Calculated properties

r2SCAN+U run on CoBO3 (R-3c, rhombohedral) finished: electron effective mass = 1.80 m_e
DFT (r2SCAN) run on VRuRh2 (P4/mmm) finished: shear elastic modulus = 167 GPa, E = 419 GPa, negative ratio of transverse to axial strain = 0.26, density ρ = 11.1 g/cm^3, inverse volume compressibility = 288 GPa, Ranganathan–Ostoja-Starzewski anisotropy index = 0.63